{"compound": "zinc-blende beryllium sulfide", "space_group": "F-43m", "system": "temperature: 300, mass of: S, mass: 79.0", "method": "Boltzmann equation in the hybrid HSE06, with S's mass set to 79", "mean lattice thermal conductivity at 300 K by the Boltzmann equation in HSE06, with one element's mass changed [W/(m K)]": 178.72, "lattice thermal conductivity in its best direction at 300 K by the Boltzmann equation in HSE06, with one element's mass changed [W/(m K)]": 178.72, "lattice thermal conductivity in its worst direction at 300 K by the Boltzmann equation in HSE06, with one element's mass changed [W/(m K)]": 178.72, "ratio of the best direction's lattice thermal conductivity to the worst's at 300 K by the Boltzmann equation in HSE06, with one element's mass changed": 1.00, "mean lattice thermal conductivity with one isotope of each element at 300 K by the Boltzmann equation in HSE06, with one element's mass changed [W/(m K)]": 308.27, "mean width of the phonons, as a share of their frequency, at 300 K by the Boltzmann equation in HSE06, with one element's mass changed [%]": 0.19}